First-principles data

[HSE06 hybrid DFT] HfZrO4 in Pc, N on O's site next to Sr on Hf's site, an ordered alloy, in its lowest form at each charge (remark: not checked against measurements): (0/+) donor level above the valence band = 2.18 eV, shift per unit pressure of the (+1/0) defect level measured from the valence band edge, ET − EV = 12 meV/GPa, pressure coefficient of the energy separation from the (+1/0) level up to the CBM = -1 meV/GPa
[PBEsol on rescaled r²SCAN geometries] platinum dialuminide in Fm3̄m, Br at a vacancy trap on the Al sublattice, bromine with 4 Pt and 6 Al in its coordination shell (remark: not checked against measurements; the lowest interstitial has a host atom off its site, which may take a high barrier to reach; in the undisturbed crystal it would dissolve less, bind to vacancies much more strongly and perhaps move faster): Eb of interstitial Br to the vacancy (no ZPE, Eb > 0 for attraction) = 1.12 eV, zero-point-corrected vacancy binding energy E_bind of interstitial Br (ZPE from r2SCAN, positive when binding is favorable) = 1.11 eV
[r²SCAN+rVV10] SiO₂(101) (α-cristobalite, 4.9 single silanols/nm²), band of the Si-O stretch of OH bonded to Hf and Si (mixed with the torsion of OH bonded to Si; 2 modes per cell) at the reacting site before the step Hf-O-H* + Hf(NMe2)4 → Hf-O-Hf(NMe2)3* + HNMe2 (earlier: HfCl4 binds at O-H and loses Cl as HCl, then H2O replaces the grafted group's Cl with OH, releasing HCl (three times)), cell area 1.6 nm² (remark: not checked against measurements): infrared intensity per cell for polarization perpendicular to the surface = 44 km/mol
[HSE06 hybrid DFT] zinc-blende InP in F-43m, interstitial H, charge 0, spin 1/2, about C3v symmetry, nucleus: In with 4 P at 2.55 to 2.56 Å, 4.23 Å from the atom with the most spin, mean of 3 alike (remark: this charge is never the stable one): spin density integrated over the atom's Voronoi cell = 0.018 electrons, s contribution to the site's PAW-sphere spin magnetisation = 0.006 electrons, Np↑ − Np↓ in the atom's PAW sphere = 0.009 electrons, d-projected spin magnetization within the atom's PAW sphere = 0.003 electrons
[r2SCAN meta-GGA] Si dangling bond (backed by two O and one Si) with added CH3 near the interface of SiO2 on Si(110), d_int = 1.4 Å (in a-SiO₂, from interface #1) (remark: one site in one model; the site was built around H, so may be tight; a lower structure may be missing; not checked against measurements): passivation reaction energy (negative if exothermic) exchanging atoms with graphite and H2 molecules (Fermi level at mid-gap of Si) = -2.10 eV, CH₄ passivation energy E_pass with 1/2 H₂ evolved (EF = Ev + Eg/2 of Si, exothermic if negative) = -0.86 eV
[LAK ΔSCF on r²SCAN geometries] amorphous ternary oxide containing gallium and zinc in a mole ratio of 1 to 5, O atom (of a hydroxyl; neighbours Ga at 1.85 Å (which has 4 O), Zn at 1.93 Å (4 O); H at 1.012 Å; 1.01 Å from the defect) at interstitial H (charge -1; as a hydroxyl; nearest metals Ga at 2.2 Å, Ga at 2.5 Å, Zn at 2.6 Å, Zn at 2.6 Å and Zn at 2.9 Å) (remark: a learned potential made the glass; it may ionize in a larger cell; metals trap two of the electrons, and in HSE06 such forms are almost never as stable as charge +1; without the cell's charged background, about 0.2 eV higher per unit of positive charge): XPS chemical shift ΔEb of the O 1s level relative to its mean in the defect-free film = 1.24 eV
[optB88-vdW//rev-vdW-DF2] reaction W(CH3)* → W* + CH3* on Si-terminated tetragonal WSi2(112) precovered with 4.8 CH per nm², surface cell area 1.24 nm² (remark: the same calculation in rev-vdW-DF2 missed its lab check on clean surfaces' barriers; the layer rearranges into a higher form than its reference, and a lower one may exist; the surface itself rearranges; only an estimate, as no saddle converged): reverse activation barrier from the separately adsorbed products = 1.44 eV
[HSE06 on r²SCAN geometries] a-In–Ga–Zn–O with cation ratio In:Ga:Zn = 10:1:1, O atom (bonded to 3 In; 3.63 Å from the defect) at interstitial H (charge -1; as a hydroxyl; nearest metals In at 2.4 Å, In at 2.5 Å, In at 2.7 Å, In at 2.9 Å and Ga at 3.2 Å) (remark: such values missed their lab check; a learned potential made the glass; it may ionize in a larger cell; metals trap two of the electrons, and in HSE06 such forms are almost never as stable as charge +1; includes a lasting rearrangement of the glass): NQCC C_Q for ¹⁷O = 3.42 MHz
[DFT (PBEsol)] P21/c Hf₀.₅Zr₀.₅O₂ with 3.12% of the cations replaced by Sr, charge-balanced by O vacancies at 1.56% site concentration, Zr₁₆Hf₁₅SrO₆₃ SQS supercell, one configuration, matched to the polar phase's (001) plane at +3% biaxial strain, own lowest-energy orientation (remark: not checked against measurements): total energy difference with respect to the Pca2_1 ferroelectric film = -103.5 meV per formula unit
[r²SCAN-D4//ωB97X-D3(BJ)] gas-phase protolytic ligand exchange between IrCl(CO)₃ and (CH₃)₃CNH₂ forming Ir((CH₃)₃CNH)(CO)₃ and HCl (remark: the same calculation in ωB97M-V missed its lab check on transition metals' reaction enthalpies): enthalpy change from reactants to products at 298 K = 79.0 kJ/mol
[r2SCAN meta-GGA] Au interstitial in hydrogenated amorphous silicon nitride (a-SiN:H, 20 at.% H), lowest-energy site per supercell, averaged over supercells (remark: not checked against measurements; the glass is a bond-switching model; the guest binds to a flaw of the glass in some cells): (−/+) transition level above the valence band = 2.02 eV
[HSE06 ΔSCF] SiO2 on 4H-SiC(11-20), Si atom (bonded to 2 O at 1.63 to 1.77 Å and 2 C at 1.86 to 1.88 Å; 3.2 Å from the defect's centre; 0.7 Å into the 4H-SiC from the interface) at a Si vacancy (charge +1; spin moment 1 μB; 0.7 Å into the 4H-SiC from the interface) in a stack (remark: atoms' shifts narrowly missed their lab check; one small model of the interface; the mean of any spin-split line; includes a wider rearrangement of the stack; atoms move off their sites; the frozen core made Si's shifts 12% too large in test molecules): shift in the silicon 2p core-electron binding energy from its mean inside the pristine 4H-SiC = 2.23 eV
[PBEsol with a finer k-mesh on r²SCAN+rVV10 geometries] short-circuited Pt(111)/Hf₀.₅Zr₀.₅O₂(111)/Pt(111) capacitor with the film in the ferroelectric Pca2_1 phase, 6 cation planes thick, ordered alloy, fcc Pt strained to fit the film, abrupt single-domain model, polarization counted from cubic fluorite, with 1 O added for each outermost cation at its top interface, polarized toward the top interface (remark: not checked against measurements; an electrode reconstructed; an energy is sensitive to the k-mesh; an electrode reconstructed in the reference capacitor; includes any change in the interface's reconstruction): relative formation energy ΔEf (stoichiometric interface as zero, O₂ reservoir at 0 K, uncorrected) = -0.87 eV per O added
[LAK on r²SCAN geometries] amorphous In-Ga oxide (In:Ga = 1:5), O atom (bonded to 1 In and 2 Ga at 1.87 to 2.08 Å), defect-free, quenched sample 6 (remark: such values missed their lab check; a learned potential made the glass): NQCC C_Q for ¹⁷O = 4.38 MHz
[r2SCAN meta-GGA] aluminum antimonide in F4̄3m, Zn_i at the 30° Sb-core Shockley partial, Burgers vector 1/6⟨112⟩, line along ⟨110⟩, glide plane (111), core structure: glide set, with its core atoms paired along the line, one defect per 17.5 Å of line: nearest-neighbour distance of Zn in the bulk, charge state 0 = 2.69 Å, Löwdin atomic charge on Zn in the bulk (q = 0) = 0.83 e, V_rel in bulk (charge state 0) = 11.1 Å^3
[transition-state theory on rev-vdW-DF2//r²SCAN+rVV10] hydroxylated α-Al₂O₃(0001) with 15.3 bridging OH per nm², reaction O-InMe2* + H2O → O-InMe(OH)* + CH4 (co-reactant's ligand exchange; following O-H* + InMe3 → O-InMe2* + CH4; the grafted In is bonded to one O and one OH of the surface), 1.37 nm² supercell (remark: r2SCAN+rVV10 missed its lab check on barriers): log10(r/s⁻¹) per free site from the gas at 1 Torr and 100 °C = -0.6, log10(r/s⁻¹) per free site from the gas at 1 Torr and 200 °C = 0.1, log10(r/s⁻¹) per free site from the gas at 1 Torr and 300 °C = 0.6, log10(r/s⁻¹) per free site from the gas at 1 Torr and 400 °C = 0.9, log10 of the rate constant (s⁻¹) for reaction from the adsorbed state at 100 °C = 1.4, log10 of the rate constant (s⁻¹) for reaction from the adsorbed state at 200 °C = 3.9
[HSE06 on r²SCAN+rVV10 geometries] 2H-MoSe₂ (P63/mmc) with a substitutional Ru_Mo density of 6.7×10²⁰ cm⁻³ (4.17% of the Mo sublattice), bulk van der Waals crystal, ordered neutral dopants, lattice fixed at undoped-host r2SCAN+rVV10 values, mm2 (C2v) site, without spin-orbit coupling (remark: not checked against measurements; another form is close in energy, and other methods may prefer it; the valence band edge is ill-defined): energy shift upon doping of the lowest component of the split valence band maximum = -0.103 eV, Bloch spectral weight of the lowest level of the split VBM = 78 %, energy of the second-lowest VBM-derived level in the doped crystal relative to the undoped VBM = 0.191 eV, Bloch spectral weight of the second level of the split VBM in order of increasing energy = 18 %
[r2SCAN meta-GGA] dititanium nitride in P4₂/mnm, He at a vacancy trap on the N sublattice, helium with 4 Ti in its first coordination shell (remark: not checked against measurements): Eb of interstitial He to the vacancy (no ZPE, Eb > 0 for attraction) = 0.40 eV, vacancy trapping energy of interstitial helium with zero-point correction (positive when trapping is favorable) = 0.39 eV
[PBE0-D3(BJ) on r²SCAN+rVV10 geometries] organosilicate glass (SiCOH) with one methyl group to three Si (modelled as Si30C10O55H30), reaction Si-CH3 + HBr → Si-Br + CH4 of one molecule with one Si-CH3 bond, at one 1.83 Å bond picked as typical, with the attacked Si bonded to 3 O and 1 C, and the leaving C to 3 H and 1 Si at angles of 110°, 111° and 111° to the bond (remark: the same calculation in r2SCAN+rVV10 missed its lab check on reaction energies; the glass is a bond-switching model): energy of reaction (referenced to the free gas and pristine glass, with the byproduct desorbed to the gas phase, negative when favorable) = -0.93 eV
[r²SCAN+rVV10 with HSE06 band edges] rhombohedral bismuth(III) selenide, zinc in an interstitial position (Znᵢ) (remark: a further charge may be stable; a lower state may be missing; this method missed its lab check): maximum stable charge state = 2 e, lower limit of the stable charge states = 0.00 e
[r²SCAN+rVV10] adsorbed Nb cluster of size n = 6 on Mo(110), best structure from the search, no reaction with the substrate (remark: this method missed its lab check): island binding energy per atom with respect to well-separated adatoms (> 0 if bound) = 0.59 eV, adatom detachment energy (one atom, final state an isolated adatom) = 0.96 eV, energy per atom above the bulk-metal reference = 0.16 eV, Eb = (E_slab + n E_atom − E_cluster/slab)/n = 6.60 eV, E_4 + E_2 − EN (adsorbed clusters, N the total number of atoms) = 0.86 eV, E_3 + E_3 − EN (adsorbed clusters, N the total number of atoms) = 1.04 eV
[ωB97X-D3(BJ)] the transition state of the gas-phase ligand exchange SiH2(CH2CH3)(N(CH3)2) + Zn(C2H5)2 → SiH(CH2CH3)2(N(CH3)2) + ZnH(C2H5), singlet path: Si-H distance (breaking bond) = 1.58 Å, Mayer bond index of the breaking Si···H bond = 0.69, Zn-C distance (breaking bond) = 2.16 Å, Mayer bond index of the breaking Zn···C bond = 0.47, d(Si–C) of the forming bond = 2.27 Å, Mayer bond order of the developing silicon–carbon bond = 0.58
[r2SCAN meta-GGA] hafnium nitride in Fm3̄m, gallium diffusion by exchange with a vacancy, Hf-site substitutional–vacancy pair, vacancy also on the Hf site (remark: not checked against measurements; activation energies built on it missed their lab check): migration energy for three-dimensional diffusion = 3.40 eV, maximum saddle-point energy of the dopant-moving jumps, with the lowest dopant–vacancy pair as zero = 0.93 eV
[PBE0-D3(BJ)//ωB97X-D3(BJ)] gas-phase ion-pair formation e⁻ + Hf(NiPr2)(OMe)3 → Hf(NiPr2)(OMe)2⁺ (rearranged) + OCH3⁻ + e⁻ (remark: not checked against measurements): 0 K thermochemical threshold energy = 8.81 eV